Simulation summary

SnPt2U (P63/mmc)
functional: PBEsol
volume: 21.1 Å3/atom